{"compound": "SiO2 (001) (P43212) on top of pyrochlore La2Sn2O7 (100)", "method": "r2SCAN+rVV10", "shortest interatomic distance across the interface [Å]": 1.63}
{"compound": "orthorhombic Cu2SnTe3 (010) on top of cubic Mg3P2 (110)", "method": "r2SCAN+rVV10", "shortest interatomic distance across the interface [Å]": 2.24, "interface dipole barrier [eV]": 0.16}
{"compound": "Fm-3m PrH2(110) on P63/mmc AgAlO2(10-10)", "method": "r2SCAN+rVV10", "shortest interatomic distance across the interface [Å]": 1.94, "interface dipole barrier [eV]": -2.23}
{"compound": "orthorhombic NiGe (011) on top of trigonal BeF2 (10-10)", "method": "r2SCAN+rVV10", "shortest interatomic distance across the interface [Å]": 2.11, "interface dipole barrier [eV]": 0.16}
{"compound": "P63/mmc Ti(10-10) on Pmn21 AgCu2PS4(010)", "method": "r2SCAN+rVV10", "shortest interatomic distance across the interface [Å]": 2.30, "interface dipole barrier [eV]": -1.35}
{"compound": "cubic TiIr3 (110) on top of orthorhombic LaFeO3 (100)", "method": "r2SCAN+rVV10", "shortest interatomic distance across the interface [Å]": 1.83, "interface dipole barrier [eV]": -0.07}
{"compound": "orthorhombic NiGe (011) on top of wurtz-stannite Cu2MgSiSe4 (110)", "method": "r2SCAN+rVV10", "shortest interatomic distance across the interface [Å]": 2.35, "interface dipole barrier [eV]": 0.17}
{"compound": "hexagonal YSi2 (10-10) on top of monoclinic Gd3BiO3 (100)", "method": "r2SCAN+rVV10", "shortest interatomic distance across the interface [Å]": 2.21, "interface dipole barrier [eV]": 1.69}